Computed values

amorphous In-Ga-Zn-O (In:Ga:Zn = 2:3:1), O atom (bonded to 1 In and 2 Ga; to 2 In and 1 Ga without the defect; 3.11 Å from the defect) at an O vacancy holding one H (charge +1; as H on metal; the missing O was bonded to 1 In, 2 Ga and 1 Zn; nearest metals Ga at 2.0 Å, Ga at 2.2 Å, Zn at 2.2 Å, In at 2.6 Å and Ga at 2.9 Å); LAK on r2SCAN geometries (remark: such values missed their lab check; a learned potential made the glass; includes a lasting rearrangement of the glass); ¹⁷O quadrupole coupling C_Q (eQV_zz/h) 4.64 MHz
amorphous In-Ga-Zn-O (In:Ga:Zn = 3:1:2), O atom (bonded to 2 In and 1 Ga at 1.82 to 2.08 Å), quenched, defect-free, sample ID 2; LAK on r2SCAN geometries (remark: such values missed their lab check; a learned potential made the glass); ¹⁷O quadrupole coupling C_Q (eQV_zz/h) 5.27 MHz
amorphous In-Ga-Zn-O (In:Ga:Zn = 4:1:1), O atom (bonded to 2 In and 1 Ga; 2.60 Å from the defect) at an O vacancy (charge +2; the missing O was bonded to 2 In, 1 Ga and 1 Zn; nearest metals Ga at 2.3 Å, In at 2.3 Å, In at 2.5 Å, Zn at 2.7 Å and In at 3.6 Å); LAK on r2SCAN geometries (remark: such values missed their lab check; a learned potential made the glass; includes a lasting rearrangement of the glass); ¹⁷O quadrupole coupling C_Q (eQV_zz/h) 4.49 MHz
amorphous InGaZnO4, O atom (bonded to 1 In and 3 Zn; 2.42 Å from the defect) at an O vacancy (charge +2; the missing O was bonded to 2 Ga and 1 Zn; nearest metals Ga at 1.6 Å, Zn at 1.9 Å, Zn at 2.5 Å, Ga at 2.8 Å and Zn at 3.1 Å); LAK on r2SCAN geometries (remark: such values missed their lab check; a learned potential made the glass; includes a lasting rearrangement of the glass); ¹⁷O quadrupole coupling C_Q (eQV_zz/h) -2.10 MHz
amorphous In-Ga-O with In:Ga = 1:1, O atom (bonded to 3 In; to 3 In and 1 Ga without the defect; 3.36 Å from the defect) at an O vacancy (charge 0; the missing O was bonded to 1 In and 2 Ga; nearest metals Ga at 1.7 Å, Ga at 1.7 Å, In at 2.5 Å, In at 2.9 Å and Ga at 3.2 Å); LAK on r2SCAN geometries (remark: such values missed their lab check; a learned potential made the glass); ¹⁷O quadrupole coupling C_Q (eQV_zz/h) 4.92 MHz
amorphous Ga-Zn oxide (Ga:Zn = 1:1), O atom (bonded to 2 Ga and 2 Zn; 3.01 Å from the defect) at an O vacancy holding one H (charge +1; as H on metal; the missing O was bonded to 2 Ga and 2 Zn; nearest metals Zn at 1.8 Å, Zn at 2.0 Å, Ga at 2.5 Å, Zn at 3.0 Å and Ga at 3.0 Å); DFT-r2SCAN (remark: such values missed their lab check; a learned potential made the glass); ¹⁷O quadrupole coupling C_Q (eQV_zz/h) 2.83 MHz; EFG asymmetry parameter η 0.31
amorphous In-Ga-Zn oxide (In:Ga:Zn = 1:1:4), O atom (bonded to 2 In, 1 Ga and 1 Zn at 1.90 to 2.36 Å), defect-free, quenched sample 4; r2SCAN with semicore states (remark: such values missed their lab check; a learned potential made the glass); ¹⁷O quadrupole coupling C_Q (eQV_zz/h) -2.92 MHz
amorphous In-Ga-Zn-O (In:Ga:Zn = 1:3:2), O atom (bonded to 2 Ga and 1 Zn; 2.70 Å from the defect) at interstitial H (charge -1; as H on metal; nearest metals Ga at 1.6 Å, Zn at 2.0 Å, Ga at 2.6 Å, Ga at 2.9 Å and Ga at 3.0 Å); LAK on r2SCAN geometries (remark: such values missed their lab check; a learned potential made the glass; usually not the lowest form at this charge); ¹⁷O quadrupole coupling C_Q (eQV_zz/h) 3.53 MHz